Calculated properties

extra Cu atom in densified amorphous SiO$_{2}$, charge state 0, ground-state site in each structural model, averaged over models
functional: DFT-r2SCAN
remark: not checked against measurements; the glass is a bond-switching model
solution energy with respect to elemental bulk Cu: 3.25 eV
E$_{sol}$ (ref. free Cu atom): -0.65 eV

Cu (space group Fm-3m), interstitial C, most stable site, C next to 6 Cu, C taken from CH4 with release of H2
functional: RPBE on rescaled r²SCAN geometries
remark: the same calculation in r2SCAN missed its lab check on heats of solution
energy of solution ΔE$_{sol}$ (ZPE not included): 3.99 eV
impurity solution energy after r2SCAN zero-point correction: 3.45 eV

tetragonal CuAl$_{2}$ (space group I4/mcm, #140), tungsten atom occupying a copper lattice site, chemical potentials bounded by the elemental phases or spontaneous vacancy formation, competing compounds not considered
functional: RPBE on r²SCAN geometries
remark: not checked against measurements
E$_{sol}$(W), Cu-rich, μ_W = E$_{bulk}$(W): 1.62 eV
E$_{sol}$(W), Al-rich, μ_W = E$_{bulk}$(W): 1.17 eV

tetragonal TiAlN$_{2}$ (space group I4$_{1}$/amd, #141), nickel atom occupying an aluminum lattice site, chemically ordered alloy
functional: PBEsol on r²SCAN geometries
remark: not checked against measurements
defect formation energy of dissolved Ni, chemical potentials fixed by bulk Ni and bulk Al: 3.16 eV

OSG network (SiCOH) of composition Si$_{27}$C$_{18}$O$_{45}$H$_{54}$ with 1.5 silicon atoms per CH3 group, one Cl2 molecule, most stable location in one simulation box, center-to-nearest-atom distance in undisturbed glass: 2.87 Å, shortest contact: Cl···O 2.72 Å
functional: r²SCAN on r²SCAN+rVV10 geometries
remark: not checked against measurements; the glass is a bond-switching model; for the intact gas, which may also react with the glass
insertion energy (from the gas phase, negative when bound): -0.17 eV

amorphous SiO2 of low density, one Ar atom, at one cell's lowest site, centred 3.35 Å from the nearest atom of the undisturbed glass, closest contact Ar to O 3.36 Å
functional: r²SCAN+rVV10
remark: not checked against measurements; the glass is a bond-switching model
insertion energy (from the gas phase, negative when bound): -0.23 eV
zero-point energy correction to the solution energy: 0.01 eV

SiOCN glass (H atomic fraction 11%, model stoichiometry Si$_{40}$O$_{40}$N$_{18}$C$_{10}$H$_{14}$), one N2 molecule, most stable location in one simulation box, center-to-nearest-atom distance in undisturbed glass: 2.78 Å, shortest contact: N···H 2.70 Å
functional: PBE0-D3(BJ) on r²SCAN+rVV10 geometries
remark: not checked against measurements; the glass is a bond-switching model; for the intact gas, which may also react with the glass
insertion energy (from the gas phase, negative when bound): -0.27 eV

Ti (space group P63/mmc), interstitial Ag
functional: RPBE on r²SCAN geometries
remark: not checked against measurements; it pushes an atom of Ti off its site
Ag defect formation energy (reference: elemental bulk Ag): 2.87 eV